{"compound": "Ba3NiO4", "space_group": "R-3c", "system": "F on the O site (next to 6 Ba), 1 in 16", "method": "DFT (PBEsol)", "calculated gap between filled and empty levels [eV]": 0.000}
{"compound": "LiMgFeO3", "space_group": "C2", "system": "Co substituting for Fe, 1 in 8", "method": "r²SCANh", "calculated gap between filled and empty levels [eV]": 2.044, "net spin moment of the cell [μB]": 1, "largest spin moment on one atom [μB]": 4.101}
{"compound": "SrCuSeF", "space_group": "P4/nmm", "system": "Na on the Sr site, 25% Na", "method": "TPSSh", "calculated gap between filled and empty levels [eV]": 0.000}
{"compound": "ordered HfS0.25Se0.75Te", "space_group": "Pm", "system": "neutral antisite S on the Te sublattice (site 4 of 4), 24-atom cell", "method": "r²SCAN+D3(BJ)", "calculated gap between filled and empty levels [eV]": 0.054}